Calculated properties

[DFT (PBE)] SrHfBi₂Sb₄ in P4/mmm, +3% equibiaxial strain in (001) (remark: doubtful: it includes the strain energy of another functional's geometry): strain energy per atom = -3.867 meV atom⁻¹
[SevenNet-0 (machine-learned potential)] Ir3Ni3Cd8 in C2/m, +2.4% biaxial strain in the (010) plane, other dimensions held: strain energy per atom = 11.67 meV atom⁻¹, avg. in-plane stress (+ = tension) = 4.080 GPa
[SevenNet-l3i5 (machine-learned potential)] Ga₃PAs₂ in Cm, ε_[001] = -2.4%, uniaxial: strain energy per atom = 3.068 meV atom⁻¹, longitudinal stress in uniaxial tension (+) or compression (−) = -1.771 GPa
[SevenNet-0 (machine-learned potential)] ordered Ta₀.₅Nb₀.₅Co₃ in P4/mmm, ε = +4.5% along [001], all other strain components zero: strain energy per atom = 18.56 meV atom⁻¹, longitudinal stress in uniaxial tension (+) or compression (−) = 10.31 GPa